- tetragonal Al$_2$S$_3$ in No. 141, Si$_{\mathrm{Al}}$, crystallographic site 8c, frac. coords. [0, 0, 0]: r2SCAN with HSE06 band edges (remark: further charges may be stable) unpaired electrons (charge +1) 0.00, unpaired electrons (charge 0) 1
- MgGeP2 in I-42d, Mg vacancy: r2SCAN with HSE06 band edges unpaired electrons (charge +4) 0.00, unpaired electrons (charge +3) 1, unpaired electrons (charge +2) 0.00, unpaired electrons (charge +1) 1, unpaired electrons (charge 0) 0.00, unpaired electrons (charge -1) 1
- hexagonal Cr$_2$Cs$_3$Br$_9$(0001) surface in No. 194, terminated by Cs over 3 Br, from the bulk band edges: r2SCAN+U+rVV10 electron affinity 4.29 eV
- orthorhombic Rb$_2$BiMoO$_8$P(101) surface in No. 73, terminated by a half layer of O over O, a half layer of O and Rb, from the bulk band edges: HSE06 hybrid DFT ionization potential 7.31 eV
- Ruddlesden-Popper Fe$_2$Sr$_3$O$_6$(101) surface, terminated by FeO over O, from the bulk band edges: r2SCAN+U electron affinity 2.43 eV
- tetragonal AuZr$_2$ in No. 139, zirconium vacancy diffusion, path: the easiest: r2SCAN on a learned potential's paths migration barrier 0.72 eV
- monoclinic Ba$_2$P$_7$Br(001) surface in No. 11, terminated by P over P and Ba: r2SCAN+rVV10 outer atoms move out from slab middle (P) 0.05 Å
- tetragonal Rh$_2$KP$_2$(001) surface in No. 139, terminated by a half layer of K over P: r2SCAN meta-GGA surface energy 0.39 J/m²